First-principles data

* YSeO3F (P21/m), +1.5% uniaxial strain along [100]: r2SCAN+D3(BJ)-ATM mean atomic volume 16.7 Å³ per atom
* NaClF$_2$ (P6$_3$/mmc, hexagonal): PET-MAD-S 1.6 (machine-learned potential) mean atomic volume 16.9 Å³ per atom
* ZrSrP$_2$O$_8$ (P$\bar{3}$m1, trigonal): r2SCAN mean atomic volume 14.0 Å³ per atom
* MoNbN (P4/nmm, tetragonal), +1% (001) biaxial strain: r2SCAN mean atomic volume 12.6 Å³ per atom